We ran BEEF-vdW on H$_{\mathrm{i}}$ in Mg-Pd compound MgPd$_3$ [I4/mmm] (remark: in a cell of 16 atoms) and found that its binding energy (BE) of one additional H atom is 0.18 eV and its partial atomic volume of a single added H atom is 2.1 Å3.
When H$_{\mathrm{i}}$ in MnP-type NiSi [Pnma] is calculated with r2SCAN meta-GGA, the binding energy (BE) of one additional H atom is -1.09 eV, the partial atomic volume of a single added H atom is 2.4 Å3 and the change in total magnetic moment of the cell on adding one H atom is 0.00 μB.
We ran r2SCAN meta-GGA on H$_{\mathrm{i}}$ in Fe-Al compound FeAl$_6$ [Cmcm] and found that its binding energy (BE) of one additional H atom is -0.57 eV, its partial atomic volume of a single added H atom is 2.4 Å3 and its change in total magnetic moment of the cell on adding one H atom is 0.00 μB.
We ran r2SCAN meta-GGA on interstitial H in Ni21Sn2P6 [Fm-3m] and found that its binding energy (BE) of one additional H atom is -0.28 eV, its partial atomic volume of a single added H atom is 2.6 Å3 and its change in total magnetic moment of the cell on adding one H atom is 0.00 μB.